Crystal & Space group & System & Method & Remark & Total spin moment m$_s$ of the cell [Bohr magnetons] & Maximum site-projected spin moment [Bohr magnetons] \\
\hline
MnHgSe$_2$ & Cm, no. 8 & Cu at the Mn position, substitution level 1/8 & PBE & doubtful: the moment doesn't fit the electron count, so bands are partly filled on this k-mesh & 4.994 & 4.062 \\